Computed values

crystal; system; method; result
third intermediate in the aqueous cleavage of the Si-Sn bond of SiF3-SnH3 (a cluster model of SiGeSn) by F⁻; "3 further explicit waters, etchant at 1 mol/L, associative path; at this point: with the bond broken and a new group on the center"; B3LYP-D4/C-PCM; "Si(central)–Sn(leaving) bond length 6.465 Å; new-bond length d(Si–O) 1.706 Å; ∠(new ligand–central atom–leaving group) 12 degrees"
third transition state in the aqueous cleavage of the Si-Sn bond of Si(OH)3-SnH3 (a cluster model of SiGeSn) by F⁻; "3 further explicit waters, etchant at 1 mol/L, associative path; at this point: H transfer"; B3LYP-D4/C-PCM; "Si(central)–Sn(leaving) bond length 4.099 Å; magnitude of the unstable-mode frequency 1139 cm⁻¹"
seventh intermediate in the aqueous oxidation of the Si-Sn bond of SiF3-SnH3 (a cluster model of SiGeSn) by HO2⁻; "3 further explicit waters, etchant at 1 mol/L, multistep oxidation; at this point: adduct"; B3LYP-D4/C-PCM; "Si(central)–Sn(leaving) bond length 2.604 Å; new-bond length d(Si–O) 1.765 Å; ∠(new ligand–central atom–leaving group) 85 degrees"